Calculated properties

thermal ALD of Ir on Ir(111) from Ir(CH2CHCHCH2)Cp, then CH3CH2I, then H2 (doses: 10 Pa for 2 s then 100 Pa for 10 s then 100 Pa for 10 s, with 5 s purges) was studied in a mean-field microkinetic model on rev-vdW-DF2 (worse than guessing on published processes) (remark: this model missed its lab check; the model has no sink for the precursor's carbon, so any that stays limits growth; by-products leave only because the model's crowding weakens their binding; self-limited growth, with solid C favoured), where its net growth per cycle (GPC) of Ir at 300 °C equals 0.56 atoms/nm² and its net growth per cycle (GPC) of Ir at 400 °C equals 1.6 atoms/nm². Within a mean-field microkinetic model on optB88-vdW//rev-vdW-DF2 (worse than guessing on published processes), thermal ALD of IrSi on Si-terminated IrSi(011) (axes b < a < c) from Ir(Me-amd)(CO)2, then SiH4, then H2 (doses: 10 Pa for 2 s then 100 Pa for 10 s then 100 Pa for 10 s, with 5 s purges, Me-amd: N,N'-dimethylacetamidinate) (remark: this model missed its lab check; growth from the precursor alone may be false; the precursor already loosens a ligand as it lands; the model has no sink for the precursor's carbon, so any that stays limits growth; unlimited, CVD-like growth from an endless supply of gas, off the film's composition, with solid C favoured; the amount may depend on the film's assumed reach) is found to have a net growth per cycle (GPC) of Ir at 300 °C of 420 atoms/nm² and a net growth per cycle (GPC) of Si at 300 °C of 710 atoms/nm².